Formula & System & Method & Remark & Result \\
\hline
otherwise clean Ge(001)-(2×1) surface & reaction SiH2Cl* → SiHCl* + H* (decomposition of an adsorbed fragment; the group's H moves to a surface Ge atom that is three or more bonds from its site, and its Si atom bonds to a surface Ge atom that is two bonds from its site) at the two atoms of one dimer (Ge-SiH2Cl and Ge-Cl), lateral cell area of 2.56 nm² & r²SCAN+rVV10 & not checked against measurements; a state with two lone dangling bonds may have a lower, spin-polarized form; other bonds change too; the reference surface relaxed to a lower form & reaction energy 0.30 eV \\
H-covered Ge(110) surface, apart from the reacting sites & reaction CH3* + H* → CH4(g) (recombinative desorption) at two top atoms that face each other across a trough (Ge-CH3 and Sn-H), lateral cell area of 1.36 nm² & HSE06-D3(BJ)//r²SCAN+rVV10 & not checked against measurements & reaction energy (to the separated products) 1.03 eV; reaction energy (to the adsorbed products, before desorption) 0.84 eV; desorption energy of the gaseous product 0.19 eV \\
O$_{2}$* dissociation to 2 O* on CO/Ir(111) at a coverage of 7.8 CO/nm² & lateral cell area: 1.03 nm² & rev-vdW-DF2 & not checked against measurements & reaction energy (each species adsorbed separately) -2.16 eV \\
step in which adsorbed CH$_{3}$CH and adsorbed O react to give adsorbed CH$_{3}$C and adsorbed OH on Pt(111) & - & optB88-vdW//rev-vdW-DF2 & not checked against measurements & reaction energy (each species adsorbed separately) -0.75 eV \\
the reaction CH3OH* → CH3* + OH* on Ru(0001) precovered with 3.1 Me-amd per nm² & 1.59 nm² cell, Me-amd: N,N'-dimethylacetamidinate & r²SCAN+rVV10//rev-vdW-DF2 & not checked against measurements & reaction energy (each species adsorbed separately) -1.06 eV \\
surface step Al(CH$_{3}$)$_{2}$F* → Al(CH$_{3}$)F* + CH$_{3}$* on Al-terminated ZrAl$_{3}$(110) with the D0₂₃ structure & - & r²SCAN+rVV10//rev-vdW-DF2 & this method puts whole depositions too far uphill & reaction energy (each species adsorbed separately) 0.10 eV \\
dissociation of adsorbed Al(C$_{2}$H$_{5}$)F$_{2}$ into Al(C$_{2}$H$_{5}$)F* and F* on Al-terminated Ni$_{2}$Al$_{3}$(10$\bar{1}$1) & - & r²SCAN+rVV10//rev-vdW-DF2 & this method puts whole depositions too far uphill & reaction energy (each species adsorbed separately) 0.36 eV \\
fluorinated β-Ga$_{2}$O$_{3}$(010) with 11.6 F/nm² & ligand transfer F* + SiCl4 → Cl* + SiFCl3, which hands Cl to a top Ga atom (originally bonded to 3 F and 2 O), A = 1.37 nm² per surface cell & rev-vdW-DF2//r²SCAN+rVV10 & not checked against measurements; the ligand ends on another atom; the surface is metastable, as it has a lower form & reaction energy (from the most strongly bound state found to the separated products) 0.52 eV \\
the reaction C2H5* → CH3* + CH2* on Si-terminated HfSi(210) (axes b < c < a) & - & rev-vdW-DF2 & not checked against measurements & reaction energy (each species adsorbed separately) -0.07 eV \\
a-SiCN:H with 21 at.% H (modeled as Si$_{46}$N$_{32}$C$_{26}$H$_{28}$) & reaction Si-N + H2 → Si-H + H-N of one molecule with one Si-N bond, at one 1.84 Å bond picked for a low product, with the attacked Si bonded to 1 N and 3 C, and the leaving N to 3 Si at angles of 84° and 132° to the bond & PBE0-D3(BJ) on r²SCAN+rVV10 geometries & the same calculation in r2SCAN+rVV10 missed its lab check on reaction energies; the glass is a bond-switching model; this glass's gap and easiest reactions may be those of defects & reaction energy (from the free gas and the empty glass, negative if favourable) -1.03 eV \\
amorphous TeO2 & reaction Te-O + H2O → Te-OH + H-O of one molecule with one Te-O bond, at one 2.02 Å bond picked as typical, with the attacked Te bonded to 4 O, and the leaving O to 2 Te at an angle of 119° to the bond & r²SCAN on r²SCAN+rVV10 geometries & the same calculation in r2SCAN+rVV10 missed its lab check on reaction energies; a learned potential made the glass; the attacked bond doesn't fully break & reaction energy (from the free gas and the empty glass, negative if favourable) 0.60 eV \\
N$_{2}$H$_{4}$* + F* → NH$_{2}$NH* + HF* on Mo(321) (10.8 F/nm² precoverage) & lateral cell area: 1.11 nm² & optB88-vdW//rev-vdW-DF2 & not checked against measurements; the layer rearranges into a higher form than its reference, and a lower one may exist & reaction energy (each species adsorbed separately) 0.44 eV \\